Computed values

Crystal & Space group & Case & Functional & Result \\
\hline
α-strontium metasilicate & - & - & rigid-ion Morse (force field) & lowest optical-branch frequency at the BZ center (negative for an imaginary mode) 66.16 cm^-1 \\
La3Ga2 & I4/mmm & +1.5% biaxial strain in the (001) plane & HSEsol & lowest optical-branch frequency at the BZ center (negative for an imaginary mode) 41.81 cm^-1 \\
monoclinic Cu2 S1 Te2 & C2/m & - & GGA-PBEsol & lowest optical-branch frequency at the BZ center (negative for an imaginary mode) 36.19 cm^-1 \\
orthorhombic ordered Hg$_{0.2}$Zn$_{0.8}$Te & Imm2 & - & r2SCAN meta-GGA & lowest optical-branch frequency at the BZ center (negative for an imaginary mode) 25.98 cm^-1; lattice thermal conductivity at room temperature, averaged over x, y and z 3.095 W/(m·K); mean κ$_{lat}$ of the monoisotopic crystal at room temperature 3.143 W/(m·K) \\
rhombohedral As1 Bi1 Lu2 & R-3m & on the lattice of La2AsBi & MACE-MPA-0 (machine-learned potential) & lowest optical-branch frequency at the BZ center (negative for an imaginary mode) 48.93 cm^-1 \\
WC-type tantalum(IV) carbide & - & - & DFT-LDA & lowest optical-branch frequency at the BZ center (negative for an imaginary mode) 516.9 cm^-1 \\
trigonal Bi1 Cs1 H1 Y1 & P3m1 & - & DFT-LDA & lowest optical-branch frequency at the BZ center (negative for an imaginary mode) 48.65 cm^-1 \\
Ge5Si2C & P3m1 & - & GFN1-xTB (tight binding) & lowest optical-branch frequency at the BZ center (negative for an imaginary mode) 47.08 cm^-1 \\